First-principles data

With r2SCAN, we obtain for Fe4NdSb12 (Im-3, #204) a volumetric mass density of 7.86 g/cm³, an energy relative to competing phases of 62 meV/atom and a density of states at the Fermi level of 0.21 per eV per atom.
With r2SCAN, we obtain for Co3LaH (R3m, #160) a volumetric mass density of 7.01 g/cm³, a cohesive energy per atom of 4.22 eV atom⁻¹ and a density of states at the Fermi level of 0.692 per eV per atom.